Task: estimate the DFT-r2SCAN result for wurtzite Al0.67Sc0.33N containing 16.7 at.% boron relative to total cations ((0001) film at 0% biaxial strain, one quasi-random Al24Sc16B8N48 cell, single domain) (remark: the same calculation in r2SCAN+rVV10 missed its lab check).
Answer: effective thin-film piezoelectric coefficient d33,f (substrate-clamped, along the surface normal) 11.50 pm/V

Q: What does DFT-r2SCAN give for wurtzite AlN containing 8.33 at.% boron relative to total cations ((0001) film at -3% biaxial strain, one quasi-random Al44B4N48 cell, single domain) (remark: the same calculation in r2SCAN+rVV10 missed its lab check)?
A: The effective thin-film piezoelectric coefficient d33,f (substrate-clamped, along the surface normal) is 1.35 pm/V.